Relaxed structures from a DFT study of interstitial C near the interface of nitrided SiO2 on 4H-SiC(11-20)

They can include metastable forms and reference structures, such as a clean host or a free molecule. Learned potentials proposed many of the starting structures, and made any amorphous part.

A periodic cell (C69H4N12O60Si107, charge +3, net moment 1 μB), relaxed in r2SCAN:
252
Lattice="10.6618 0 0 0 10.0772 0 0.2082 1.0451 27.3764" pbc="T T T"
Si 2.432 0.079 0.315
C 2.462 1.969 0.281
Si 0.778 2.863 0.538
Si 7.996 0.422 0.703
Si 6.324 2.973 0.713
Si 4.645 5.349 0.725
Si 9.923 5.368 0.663
Si 0.895 7.755 0.733
Si 6.196 7.88 0.711
C 6.253 9.767 0.705
N 0.868 4.606 0.83
N 6.267 4.703 0.835
N 0.915 9.514 0.809
N 7.829 2.175 0.916
N 4.607 7.093 0.895
N 9.976 7.104 0.911
Si 3.079 1.843 2.012
C 10.673 2.11 2.115
C 8.934 4.674 2.129
C 3.526 9.896 2.082
Si 0.032 0.209 2.151
Si 5.38 0.377 2.198
Si 8.895 2.793 2.189
C 4.175 3.196 2.205
Si 1.851 5.195 2.175
Si 7.189 5.346 2.195
C 1.888 7.119 2.195
C 7.188 7.224 2.156
Si 3.621 7.777 2.186
Si 8.965 7.81 2.18
C 8.924 9.714 2.15
C 5.402 2.41 2.313
C 3.756 4.601 2.255
Si 8.062 0.282 3.74
Si 0.851 2.754 3.733
C 0.95 4.639 3.734
Si 9.824 5.293 3.725
C 9.815 7.188 3.747
Si 0.939 7.762 3.749
Si 6.299 7.862 3.731
C 0.887 9.651 3.729
C 6.258 9.769 3.715
Si 2.627 0.164 3.828
C 2.575 2.036 3.783
C 8.087 2.181 3.771
Si 6.362 2.876 3.845
C 6.332 4.746 3.777
Si 4.564 5.359 3.803
C 4.509 7.26 3.753
Si 10.693 0.248 5.295
Si 5.388 0.284 5.285
C 10.693 2.144 5.291
C 5.383 2.178 5.278
Si 3.602 2.781 5.265
Si 8.941 2.791 5.323
C 3.616 4.674 5.268
C 8.955 4.679 5.284
Si 1.831 5.286 5.287
Si 7.194 5.346 5.317
C 1.836 7.182 5.284
C 7.168 7.235 5.278
Si 3.612 7.815 5.313
Si 8.947 7.827 5.294
C 3.612 9.695 5.292
C 8.924 9.711 5.278
Si 2.712 0.267 6.84
Si 8.045 0.27 6.832
C 2.722 2.162 6.809
C 8.039 2.164 6.839
Si 0.941 2.778 6.827
Si 6.268 2.796 6.844
C 0.95 4.665 6.822
C 6.282 4.685 6.827
Si 4.501 5.3 6.838
Si 9.84 5.306 6.832
C 4.502 7.194 6.831
C 9.833 7.199 6.824
Si 0.945 7.817 6.831
Si 6.276 7.836 6.827
C 0.94 9.707 6.825
C 6.265 9.722 6.814
C 7.169 7.203 8.35
C 5.379 2.166 8.361
C 10.716 2.156 8.363
Si 3.604 2.786 8.374
Si 8.936 2.784 8.384
C 3.61 4.672 8.363
C 8.944 4.672 8.364
Si 1.832 5.299 8.369
Si 7.167 5.31 8.374
C 1.838 7.194 8.356
Si 3.613 7.823 8.379
Si 8.945 7.825 8.368
C 3.606 9.713 8.367
C 8.941 9.712 8.361
Si 10.716 10.341 8.382
Si 5.384 10.35 8.362
C 2.714 2.158 9.915
C 8.046 2.16 9.919
Si 0.931 2.776 9.917
Si 6.266 2.788 9.905
C 0.944 4.665 9.902
C 6.279 4.676 9.903
Si 4.499 5.304 9.908
Si 9.824 5.296 9.913
C 4.51 7.2 9.908
C 9.84 7.192 9.892
Si 0.956 7.82 9.906
Si 6.289 7.828 9.898
C 0.947 9.707 9.926
C 6.277 9.714 9.883
Si 2.724 10.341 9.924
Si 8.056 10.344 9.911
C 5.386 2.171 11.429
C 3.625 4.678 11.44
Si 1.833 5.287 11.443
C 1.853 7.192 11.42
C 7.183 7.201 11.42
Si 8.97 7.823 11.443
C 8.947 9.712 11.444
Si 5.403 10.348 11.427
C 10.71 2.152 11.451
Si 3.592 2.787 11.471
Si 8.921 2.767 11.48
C 8.933 4.662 11.456
Si 7.151 5.305 11.452
Si 3.639 7.823 11.468
C 3.612 9.717 11.465
Si 10.725 10.334 11.491
C 2.675 2.167 13.046
Si 0.894 2.741 13.031
Si 6.253 2.791 12.996
C 0.943 4.646 12.988
C 6.275 4.68 13.022
Si 4.486 5.309 13.014
Si 9.844 5.297 12.98
C 4.559 7.191 13.021
C 9.897 7.189 12.962
Si 1.006 7.816 12.998
Si 6.328 7.82 12.994
C 6.299 9.711 12.954
Si 8.072 10.323 13.026
Si 2.716 10.362 13.026
C 8.027 2.146 13.052
C 0.955 9.698 13.082
N 2.031 7.125 14.24
N 10.581 2.021 14.335
N 5.231 2.158 14.262
N 3.498 4.643 14.316
N 7.337 7.152 14.278
N 9.027 9.591 14.341
Si 1.892 5.389 14.434
Si 5.362 10.476 14.395
Si 3.651 2.891 14.495
Si 7.247 5.388 14.489
Si 3.606 7.842 14.507
Si 8.942 7.831 14.474
C 3.66 9.708 14.496
Si 8.998 2.783 14.564
C 9.009 4.685 14.561
Si 10.62 10.35 14.592
H 3.164 10.059 15.413
O 6.381 10.116 15.578
O 0.929 5.175 15.74
H 8.412 2.274 15.821
O 6.464 4.93 15.815
O 9.659 7.123 15.762
O 4.208 7.317 15.907
O 3.147 2.527 16.003
Si 9.99 5.51 15.951
O 0.46 9.881 16.078
O 4.167 4.676 17.127
Si 6.416 10.01 17.172
Si 5.749 5.041 17.253
Si 3.344 3.319 17.435
O 9.543 5.052 17.426
Si 4.656 7.59 17.444
O 5.148 9.118 17.609
O 7.793 9.316 17.577
Si 0.546 9.957 17.725
O 6.43 1.41 17.766
O 5.86 6.561 17.771
O 0.391 1.434 18.094
O 1.9 3.573 18.078
O 6.422 3.988 18.262
O 1.972 9.424 18.261
O 4.233 2.493 18.513
O 3.433 7.32 18.456
O 10.096 9.12 18.563
Si 5.843 2.551 18.725
Si 0.945 2.642 18.997
Si 9.88 4.998 19.014
Si 8.542 9.254 19.006
O 0.446 6.013 19.337
Si 2.753 8.491 19.34
O 10.322 3.506 19.447
O 7.907 7.992 19.785
O 8.623 5.461 19.931
O 8.272 10.559 19.935
O 3.96 9.299 20.046
O 1.83 2.109 20.237
O 6.313 2.296 20.232
O 1.799 7.894 20.505
Si 0.678 6.768 20.756
Si 8.449 6.846 20.773
Si 7.216 1.165 20.96
O 9.915 7.377 21.25
Si 4.571 9.75 21.463
O 6.156 10.111 21.468
Si 2.36 1.799 21.71
O 3.742 0.997 21.857
O 1.063 5.698 21.925
O 7.48 6.626 22.044
O 8.075 1.911 22.123
O 1.162 0.961 22.437
O 4.293 8.544 22.513
O 2.653 3.143 22.582
O 9.691 4.088 22.619
O 7.011 4.183 22.897
Si 8.336 3.249 22.999
Si 0.189 5.113 23.155
Si 6.844 5.752 23.255
O 5.302 6.241 23.517
Si 4.914 7.803 23.791
O 10.192 6.309 24.003
Si 1.027 10.8 24.019
Si 2.33 3.341 24.143
O 6.328 8.497 24.104
O 1.179 4.449 24.252
O 1.829 9.472 24.453
O 10.153 10.727 24.457
O 8.577 2.79 24.554
O 7.666 5.936 24.663
O 1.753 1.965 24.793
O 3.614 3.768 25.044
O 8.86 8.22 25.037
O 7.561 10.508 24.987
Si 9.072 6.618 25.091
O 3.929 8.045 25.084
Si 8.886 1.334 25.156
Si 7.419 8.922 25.172
Si 2.764 8.995 25.66
O 3.335 10.318 26.521
Si 3.981 3.996 26.579
O 9.491 6.103 26.587
O 6.921 8.463 26.648
O 9.133 1.335 26.765
H 10.764 3.685 26.762
O 1.815 8.257 26.756
O 5.523 3.486 26.912
O 4.048 5.609 26.916
H 5.942 1.055 27.169

A periodic cell (C69H4N12O60Si107, charge +3, net moment 1 μB), relaxed in r2SCAN:
252
Lattice="10.6618 0 0 0 10.0772 0 0.2082 1.0451 27.3764" pbc="T T T"
C 3.048 1.665 0.002
Si 2.705 9.884 0.494
Si 8.011 0.422 0.717
C 2.447 2.501 0.742
Si 0.647 3.086 0.682
Si 9.815 5.48 0.687
Si 0.864 7.801 0.721
Si 6.202 7.838 0.702
C 6.291 9.721 0.686
Si 6.316 2.904 0.768
Si 4.598 5.303 0.766
N 1.018 9.574 0.787
N 7.861 2.179 0.934
N 6.206 4.638 0.904
N 0.757 4.774 0.88
N 4.622 7.037 0.901
N 9.918 7.201 0.898
Si 0.077 0.245 2.131
C 10.667 2.155 2.148
C 3.619 9.652 2.105
Si 5.37 0.281 2.181
C 5.32 2.185 2.196
Si 8.86 2.815 2.217
C 3.551 4.719 2.21
C 8.887 4.705 2.152
Si 1.76 5.333 2.225
Si 7.132 5.331 2.227
C 1.841 7.189 2.197
C 7.172 7.212 2.173
Si 3.635 7.735 2.209
Si 8.937 7.852 2.206
C 8.954 9.742 2.154
Si 3.642 2.895 2.383
Si 2.703 0.231 3.696
Si 8.057 0.28 3.739
C 2.667 2.145 3.727
Si 0.888 2.793 3.746
Si 9.788 5.324 3.747
Si 6.278 7.839 3.744
C 0.925 9.725 3.711
C 6.267 9.732 3.718
C 8.035 2.183 3.77
Si 6.254 2.805 3.774
C 0.907 4.678 3.756
C 6.251 4.694 3.769
Si 4.482 5.331 3.798
C 4.493 7.212 3.775
C 9.808 7.222 3.753
Si 0.932 7.83 3.751
C 3.594 9.719 5.25
Si 0.04 0.27 5.279
Si 5.376 0.269 5.274
C 5.359 2.166 5.283
C 10.69 2.164 5.277
Si 3.588 2.787 5.315
Si 8.915 2.798 5.312
C 3.577 4.672 5.294
C 8.914 4.685 5.284
Si 1.799 5.309 5.302
Si 7.141 5.319 5.309
C 1.816 7.204 5.282
C 7.151 7.212 5.28
Si 3.592 7.831 5.304
Si 8.928 7.834 5.298
C 8.927 9.722 5.276
Si 2.702 0.265 6.817
Si 8.037 0.273 6.826
C 2.693 2.16 6.825
C 8.028 2.167 6.837
Si 0.916 2.788 6.832
Si 6.253 2.792 6.836
C 0.919 4.675 6.83
C 6.252 4.68 6.833
Si 4.475 5.309 6.843
Si 9.806 5.312 6.834
C 4.481 7.204 6.83
C 9.814 7.204 6.826
Si 0.926 7.828 6.829
Si 6.259 7.832 6.824
C 0.927 9.715 6.817
C 6.257 9.718 6.809
C 5.362 2.163 8.356
C 10.695 2.159 8.364
Si 3.586 2.786 8.381
Si 8.916 2.785 8.384
C 3.587 4.674 8.367
C 8.92 4.673 8.367
Si 1.808 5.304 8.373
Si 7.143 5.309 8.373
C 1.82 7.199 8.354
C 7.151 7.201 8.35
Si 3.596 7.827 8.376
Si 8.927 7.827 8.368
C 3.592 9.715 8.356
C 8.927 9.713 8.359
Si 5.37 10.347 8.355
Si 10.703 10.344 8.375
C 2.697 2.158 9.918
C 8.028 2.159 9.919
Si 0.913 2.777 9.917
Si 6.247 2.787 9.902
C 0.924 4.666 9.905
C 6.258 4.675 9.904
Si 4.479 5.304 9.909
Si 9.804 5.296 9.914
C 4.492 7.2 9.907
C 9.823 7.192 9.892
Si 0.939 7.821 9.905
Si 6.272 7.827 9.897
C 0.931 9.708 9.92
C 6.262 9.712 9.88
Si 2.709 10.341 9.916
Si 8.041 10.344 9.908
C 5.369 2.168 11.427
C 3.608 4.676 11.442
Si 1.815 5.285 11.444
C 1.837 7.19 11.418
C 7.167 7.198 11.419
Si 8.954 7.821 11.443
C 8.932 9.709 11.441
Si 5.387 10.346 11.423
C 10.693 2.15 11.45
Si 3.575 2.785 11.472
Si 8.903 2.764 11.479
C 8.915 4.66 11.457
Si 7.133 5.303 11.452
Si 3.622 7.822 11.465
C 3.597 9.715 11.459
Si 10.71 10.332 11.485
C 2.659 2.163 13.046
Si 0.879 2.737 13.03
Si 6.238 2.788 12.993
C 0.926 4.643 12.989
C 6.258 4.677 13.023
Si 4.469 5.306 13.014
Si 9.829 5.293 12.979
C 4.544 7.188 13.017
C 9.882 7.185 12.963
Si 0.99 7.811 12.996
Si 6.312 7.816 12.992
C 6.284 9.707 12.951
Si 8.057 10.319 13.024
Si 2.701 10.358 13.021
C 8.012 2.142 13.05
C 0.941 9.693 13.074
N 2.016 7.121 14.24
N 10.567 2.013 14.334
N 5.216 2.154 14.259
N 3.483 4.639 14.318
N 7.32 7.147 14.279
N 9.012 9.586 14.34
Si 1.878 5.385 14.433
Si 5.345 10.472 14.389
Si 3.637 2.886 14.493
Si 7.232 5.383 14.488
Si 3.591 7.838 14.501
Si 8.926 7.825 14.472
C 3.645 9.703 14.492
Si 8.983 2.777 14.562
C 8.995 4.679 14.56
Si 10.606 10.341 14.58
H 3.147 10.055 15.406
O 6.365 10.114 15.572
O 0.916 5.17 15.741
H 8.397 2.269 15.819
O 6.456 4.919 15.818
O 9.641 7.115 15.764
Si 9.976 5.503 15.948
O 4.205 7.309 15.897
O 3.141 2.515 16.004
O 0.461 9.853 16.056
O 4.161 4.662 17.134
Si 6.411 10 17.163
Si 5.743 5.029 17.255
Si 3.343 3.302 17.435
O 9.541 5.041 17.428
Si 4.65 7.579 17.433
O 5.146 9.106 17.606
O 7.791 9.303 17.558
Si 0.543 9.941 17.7
O 6.432 1.397 17.767
O 5.85 6.55 17.773
O 0.362 1.423 18.046
O 1.899 3.55 18.084
O 6.417 3.977 18.267
O 1.972 9.432 18.255
O 3.418 7.313 18.437
O 4.233 2.477 18.516
O 10.099 9.099 18.544
Si 5.844 2.536 18.725
Si 0.93 2.605 18.971
Si 9.886 4.977 19.011
Si 8.545 9.234 18.982
O 0.452 5.991 19.341
Si 2.752 8.487 19.324
O 10.324 3.483 19.445
O 7.916 7.967 19.76
O 8.633 5.437 19.937
O 8.274 10.533 19.921
O 3.972 9.271 20.038
O 1.803 2.008 20.194
O 6.317 2.274 20.232
O 1.795 7.895 20.49
Si 0.683 6.763 20.749
Si 8.459 6.833 20.757
Si 7.225 1.143 20.951
O 9.919 7.365 21.248
Si 4.582 9.713 21.458
O 6.165 10.09 21.47
Si 2.359 1.753 21.664
O 3.738 0.953 21.851
O 1.082 5.709 21.929
O 7.487 6.625 22.03
O 8.102 1.886 22.105
O 1.175 0.97 22.465
O 2.671 3.143 22.462
O 4.307 8.502 22.505
O 9.742 4.056 22.624
O 7.053 4.16 22.864
Si 8.375 3.219 22.984
Si 0.23 5.093 23.157
Si 6.873 5.726 23.227
O 5.329 6.199 23.505
Si 4.907 7.754 23.789
Si 2.426 3.343 24.03
O 10.231 6.249 24.053
Si 1.114 10.818 24.054
O 1.277 4.437 24.218
O 6.283 8.498 24.151
O 8.601 2.766 24.539
O 1.904 9.48 24.462
O 10.258 10.77 24.543
O 7.678 5.904 24.64
O 1.932 1.979 24.766
O 3.798 3.796 24.816
O 8.862 8.195 24.967
O 7.622 10.481 24.985
Si 9.07 6.599 25.084
O 3.871 7.893 25.055
Si 8.93 1.328 25.177
Si 7.429 8.9 25.175
Si 2.768 8.892 25.672
Si 4.384 4.069 26.247
O 9.43 6.135 26.611
O 3.452 10.103 26.584
O 5.827 3.53 26.689
O 1.732 8.229 26.74
O 6.974 8.407 26.653
O 9.158 1.361 26.782
H 0.326 3.709 26.756
O 4.153 5.553 26.826
H 5.981 11.098 27.153

A periodic cell (C69H4N12O60Si107, charge +4), relaxed in r2SCAN:
252
Lattice="10.6618 0 0 0 10.0772 0 0.2082 1.0451 27.3764" pbc="T T T"
Si 2.425 0.084 0.294
C 2.471 1.973 0.279
Si 0.783 2.867 0.532
Si 7.997 0.424 0.697
Si 6.326 2.978 0.699
Si 4.646 5.354 0.714
Si 9.923 5.371 0.656
Si 0.895 7.759 0.725
Si 6.197 7.882 0.703
C 6.252 9.77 0.701
N 0.869 4.609 0.83
N 6.266 4.706 0.833
N 0.915 9.519 0.806
N 7.826 2.178 0.918
N 4.608 7.095 0.896
N 9.977 7.107 0.911
Si 3.094 1.834 2.004
Si 0.032 0.213 2.144
C 10.675 2.113 2.112
C 8.935 4.677 2.127
C 8.924 9.717 2.148
C 3.528 9.897 2.086
Si 5.38 0.373 2.193
Si 8.896 2.797 2.183
C 4.175 3.208 2.208
Si 1.849 5.202 2.169
Si 7.191 5.349 2.188
C 1.887 7.124 2.194
C 7.187 7.226 2.155
Si 3.62 7.782 2.18
Si 8.964 7.813 2.174
C 5.393 2.413 2.308
C 3.755 4.604 2.253
Si 8.064 0.284 3.733
Si 0.854 2.757 3.724
C 0.952 4.642 3.732
Si 9.824 5.296 3.718
C 9.815 7.19 3.745
Si 0.939 7.766 3.744
Si 6.299 7.865 3.724
C 0.887 9.654 3.728
C 6.258 9.772 3.713
Si 2.629 0.165 3.823
C 2.581 2.039 3.78
C 8.085 2.183 3.769
Si 6.361 2.879 3.842
C 6.331 4.747 3.774
Si 4.564 5.364 3.799
C 4.508 7.264 3.751
Si 10.694 0.25 5.289
Si 5.389 0.286 5.28
C 10.694 2.145 5.288
C 5.384 2.181 5.279
Si 3.603 2.784 5.258
Si 8.941 2.794 5.319
C 3.616 4.677 5.268
C 8.956 4.682 5.282
Si 1.83 5.289 5.281
Si 7.193 5.349 5.31
C 1.836 7.184 5.283
C 7.167 7.237 5.276
Si 3.612 7.818 5.308
Si 8.947 7.83 5.288
C 3.612 9.698 5.293
C 8.924 9.713 5.276
Si 2.713 0.269 6.835
Si 8.046 0.272 6.826
C 2.722 2.164 6.809
C 8.042 2.166 6.84
Si 0.938 2.781 6.824
Si 6.268 2.799 6.84
C 0.95 4.668 6.822
C 6.283 4.687 6.825
Si 4.499 5.303 6.834
Si 9.837 5.309 6.827
C 4.502 7.195 6.831
C 9.832 7.201 6.823
Si 0.946 7.82 6.827
Si 6.277 7.84 6.822
C 0.939 9.709 6.825
C 6.265 9.725 6.812
C 7.169 7.205 8.35
C 5.379 2.168 8.36
C 10.717 2.158 8.365
Si 3.601 2.789 8.372
Si 8.933 2.787 8.383
C 3.611 4.674 8.364
C 8.945 4.674 8.365
Si 1.828 5.302 8.367
Si 7.163 5.314 8.37
C 1.838 7.196 8.357
Si 3.615 7.826 8.377
Si 8.946 7.829 8.366
C 3.606 9.715 8.368
C 8.94 9.714 8.36
Si 10.718 10.343 8.379
Si 5.385 10.353 8.357
C 2.715 2.16 9.917
C 8.047 2.163 9.922
Si 0.927 2.78 9.92
Si 6.261 2.792 9.905
C 0.945 4.667 9.904
C 6.281 4.678 9.904
Si 4.495 5.308 9.909
Si 9.82 5.3 9.914
C 4.509 7.202 9.911
C 9.84 7.194 9.893
Si 0.958 7.824 9.91
Si 6.291 7.832 9.899
C 0.945 9.71 9.929
C 6.277 9.716 9.883
Si 2.726 10.343 9.923
Si 8.058 10.348 9.911
C 5.385 2.174 11.43
C 3.625 4.68 11.443
Si 1.828 5.291 11.449
C 1.854 7.193 11.423
C 7.184 7.202 11.421
Si 8.972 7.828 11.449
C 8.948 9.714 11.444
Si 5.405 10.351 11.429
C 10.711 2.155 11.456
Si 3.586 2.79 11.477
Si 8.915 2.77 11.486
C 8.936 4.665 11.46
Si 7.148 5.308 11.456
Si 3.641 7.826 11.473
C 3.611 9.719 11.469
Si 10.728 10.338 11.496
C 2.674 2.17 13.049
Si 0.889 2.744 13.043
Si 6.249 2.795 13.002
C 0.944 4.649 12.993
C 6.275 4.684 13.024
Si 4.484 5.313 13.02
Si 9.84 5.3 12.99
C 4.56 7.194 13.023
C 9.898 7.191 12.965
Si 1.006 7.822 13.008
Si 6.329 7.825 13.001
C 6.3 9.713 12.954
Si 8.073 10.327 13.034
Si 2.718 10.365 13.033
C 8.027 2.15 13.056
C 0.953 9.701 13.087
N 2.034 7.129 14.242
N 10.577 2.023 14.34
N 5.227 2.159 14.262
N 3.493 4.644 14.315
N 7.34 7.155 14.28
N 9.031 9.592 14.341
Si 1.89 5.394 14.447
Si 5.366 10.477 14.405
Si 3.649 2.892 14.511
Si 7.245 5.389 14.499
Si 3.608 7.845 14.518
Si 8.942 7.835 14.489
C 3.662 9.711 14.501
Si 8.994 2.788 14.577
C 9.009 4.688 14.567
Si 10.623 10.353 14.608
H 3.174 10.058 15.425
O 6.391 10.116 15.577
O 0.926 5.178 15.745
H 8.402 2.273 15.828
O 6.456 4.929 15.814
O 9.664 7.126 15.767
O 4.216 7.309 15.904
O 3.142 2.525 16.009
Si 9.988 5.511 15.967
O 0.466 9.875 16.081
O 4.165 4.671 17.12
Si 6.417 10.007 17.178
Si 5.745 5.038 17.261
Si 3.34 3.319 17.448
O 9.534 5.05 17.431
Si 4.655 7.586 17.449
O 5.14 9.118 17.593
O 7.79 9.307 17.579
Si 0.549 9.953 17.737
O 6.423 1.41 17.76
O 5.861 6.559 17.771
O 0.391 1.434 18.084
O 1.892 3.574 18.077
O 6.421 3.982 18.261
O 1.975 9.421 18.267
O 3.423 7.312 18.445
O 4.231 2.492 18.519
O 10.094 9.114 18.561
Si 5.842 2.546 18.731
Si 0.937 2.639 18.999
Si 9.871 4.992 19.024
Si 8.541 9.248 19.011
O 0.44 6.005 19.339
Si 2.754 8.481 19.344
O 10.309 3.497 19.443
O 7.906 7.987 19.789
O 8.612 5.457 19.933
O 8.271 10.557 19.931
O 3.974 9.272 20.041
O 1.824 2.105 20.234
O 6.314 2.289 20.234
O 1.797 7.885 20.504
Si 0.676 6.76 20.76
Si 8.445 6.842 20.78
Si 7.217 1.158 20.964
O 9.913 7.368 21.253
Si 4.574 9.737 21.461
O 6.158 10.102 21.468
Si 2.359 1.792 21.705
O 3.738 0.983 21.837
O 1.065 5.689 21.926
O 7.477 6.621 22.049
O 8.075 1.903 22.126
O 1.161 0.958 22.436
O 4.292 8.538 22.518
O 2.661 3.134 22.576
O 9.686 4.086 22.611
O 7.007 4.174 22.899
Si 8.335 3.244 22.997
Si 0.187 5.103 23.153
Si 6.842 5.743 23.258
O 5.301 6.233 23.524
Si 4.917 7.796 23.792
O 10.197 6.299 24.006
Si 1.033 10.792 24.017
Si 2.333 3.332 24.134
O 6.331 8.493 24.103
O 1.172 4.428 24.249
O 1.834 9.461 24.447
O 10.163 10.72 24.467
O 8.584 2.787 24.553
O 7.666 5.927 24.666
O 1.77 1.952 24.793
O 3.615 3.77 25.036
O 8.864 8.213 25.038
O 7.568 10.504 24.994
Si 9.072 6.611 25.086
O 3.936 8.038 25.091
Si 8.892 1.331 25.153
Si 7.424 8.918 25.167
Si 2.768 8.988 25.653
O 3.337 10.314 26.52
Si 3.985 3.999 26.566
O 9.488 6.099 26.588
O 6.925 8.46 26.647
O 9.138 1.341 26.766
H 10.771 3.685 26.757
O 1.819 8.256 26.756
O 5.525 3.488 26.905
O 4.047 5.61 26.913
H 5.942 1.056 27.164
